Simulation summary

Within HSE06 hybrid DFT, the Ge_Ga–Va_Ga center in wurtzite GaN (charge 0, spin 1, about C1 symmetry, nucleus: Ga with 4 N at 1.92 to 1.95 Å, 1.92 Å from the atom with the most spin, the lower in isotropic coupling's size of 2 such) is found to have a ⁶⁹Ga quadrupole coupling constant of 11.4 MHz, an asymmetry of the EFG tensor of 0.72, an atomic spin population (Voronoi partitioning) of -0.005 electrons, a s-orbital spin population in the atom's PAW sphere of -0.006 electrons, a p-orbital spin population in the atom's PAW sphere of -0.011 electrons and a Nd↑ − Nd↓ in the atom's PAW sphere of 0.009 electrons.

Within r2SCAN on HSE06 geometries, Va_Ga in β-Ga2O3 (charge -1, spin 1, on the Ga site with 4 O at a mean 1.84 Å, about C2h symmetry, nucleus: Ga with 4 O at 1.82 to 1.88 Å, 3.24 Å from the atom with the most spin, mean of 4 alike) is found to have a ⁶⁹Ga quadrupole coupling constant of 15.2 MHz and an atomic spin population (Voronoi partitioning) of -0.001 electrons.

The Si_Ga–F_i center in InGaZnO4 (P2/m) (Ga and Zn ordered in rows, charge +1, spin 1/2, about C1 symmetry, nucleus: Ga with 5 O at 1.87 to 2.13 Å, 3.58 Å from the atom with the most spin) was studied in DD-PBE0 on HSE06 geometries (remark: a lower, rearranged state exists), where its ⁶⁹Ga quadrupole coupling constant equals 7.17 MHz and its atomic spin population (Voronoi partitioning) equals 0.002 electrons.